Simulation summary

Q: What does rev-vdW-DF2 give for RuOF₄ adsorbed on Si-precovered Ru(0001) with 11.8 Si atoms per nm² (lateral cell area: 1.02 nm²) (remark: the surface itself rearranges; an adsorbed state may be short-lived; it may split as it lands; the layer has a lower arrangement that the search missed)?
A: The smallest bond length between Ru of the adsorbate and Si of the surface is 2.35 Å, the smallest bond length between F of the adsorbate and Si of the surface is 1.68 Å, the smallest bond length between O of the adsorbate and Si of the surface is 1.62 Å, the d_max(Ru-F) within the adsorbate is 2.34 Å and the Ru–O bond length in the adsorbate is 2.01 Å.

Q: What does RPBE on rescaled rev-vdW-DF2 geometries give for Rh in place of one Ir atom 0.3 Å below the Al/Ir-terminated IrAl(110) surface (remark: the same calculation in rev-vdW-DF2 missed its lab check on pure metals)?
A: The E_sub (Rh replacing Ir, solid Rh and Ir as references) is -0.27 eV and the energy of the impurity at this site relative to the same kind of site 4.4 Å deep (negative means more stable here) is -0.02 eV.

Q: What does r2SCAN+rVV10//rev-vdW-DF2 give for CH₃C(CH₂)OH* → CH₃C(CH)OH* + H* on Al/Cu-terminated η2-CuAl(001) (axes b < c < a) (remark: the same calculation in rev-vdW-DF2 missed its lab check)?
A: The activation energy from the adsorbed reactant is 1.66 eV and the TS energy vs. gas-phase reactant is -0.13 eV.

Task: estimate the r2SCAN ΔSCF on r2SCAN+rVV10 geometries result for a surface Co atom (bonded to 9 Co, and to S of the adsorbate; 0.1 Å above the adsorbate-free surface's top heavy atom; one of 3 alike) beside reacted SF4 (split into F2S (on Co) and 2 × F (on Co)) on bare (0001)-oriented cobalt surface (coverage 1.19 × 10¹⁴ cm⁻²) (remark: its lab check passed, but had no case like this; its calibration, in a metal, may not carry over; other products may be lower; about the mean of a spin-split line).
Answer: E_B(Co 2p3/2) (E_F = 0, calibrated to one experimental line) 778.47 eV

Task: estimate the r2SCAN+rVV10 with HSE06 band edges + a polaron self-interaction correction result for Bi on Cd's site in wurtzite CdS [P63mc] (remark: spin-orbit coupling matters here, and is left out).
Answer: (+/0) defect level above the top of the valence band 2.09 eV and (+/0) defect level below the bottom of the conduction band 0.14 eV

Task: estimate the CCSD(T)//ωB97X-D3(BJ) result for the gas-phase dissociation HfCpBr2 → HfCpBr + Br (remark: not checked against measurements; a ground state's spin is unsure).
Answer: D_0 4.56 eV

Task: estimate the HSE06 result for a Sc-on-Hf substitution complexed with a Ta-on-Hf substitution in HZO [#7] (polar orthorhombic phase, Hf and Zr in alternate (001) planes, charge +1, spin 1/2, about C1 symmetry, nucleus: Hf with 7 O at 2.04 to 2.25 Å, 2.25 Å from the atom with the most spin) (remark: the isotropic part lacks core polarization).
Answer: ¹⁷⁷Hf Fermi contact hyperfine interaction -15.3 MHz and axial part (A∥ − A_iso)/2 of the ¹⁷⁷Hf hyperfine tensor -0.63 MHz

Task: estimate the r2SCAN+rVV10 result for an O atom (in C4H10AlO4; bonded to H and O; accepting an H bond from O, donating an H bond to O) of the adsorbed product of the step O-AlMe(OiPr)* + O3 → O-AlMe(OCMe2-OOOH)* (earlier: AlMe2(OiPr) monomer binds at O-H and loses Me as CH4) on hydroxyl-terminated α-Al₂O₃(0001) at a bridging OH coverage of 15.3 nm⁻² (coverage 0.73 × 10¹⁴ cm⁻²) (remark: the product may have lower forms).
Answer: interatomic distance between bonded O and H atoms 0.98 Å, bond length d(O-O) 1.45 Å, r(H···A) as hydrogen-bond acceptor from O–H 1.99 Å, length of the hydrogen bond donated to oxygen, measured between H and the acceptor 1.96 Å and height h above the top non-H atom of the adsorbate-free slab 2.7 Å